[r2SCAN+rVV10] cubic Laves phase YRh2(100)/t-ZrO2(001) interface: smallest cross-interface atomic separation = 2.19 Å, interfacial dipole energy = -0.09 eV